Task: estimate the HSE06 result for a vacancy of Al in alpha-Al2O3 (space group R-3c) (charge -2, spin 1/2, about C1 symmetry, nucleus: Al with 6 O at 1.86 to 1.94 Å, 1.89 Å from the atom with the most spin) (remark: the isotropic part lacks core polarization).
Answer: isotropic component of the aluminum-27 hyperfine interaction -19.6 MHz and ²⁷Al anisotropic hyperfine constant b (A∥ = a + 2b) 1.11 MHz

Task: estimate the r2SCAN on HSE06 geometries result for Ge_Al in w-aluminium nitride (charge 0, spin 1/2, about Cs symmetry, nucleus: Al with 4 N at 1.89 to 1.90 Å, 5.2 Å from the atom with the most spin) (remark: this charge is never the stable one; rough, as it's sensitive to the k-mesh; the isotropic part lacks core polarization).
Answer: isotropic component of the aluminum-27 hyperfine interaction 9.03 MHz and ²⁷Al anisotropic hyperfine constant b (A∥ = a + 2b) 0.25 MHz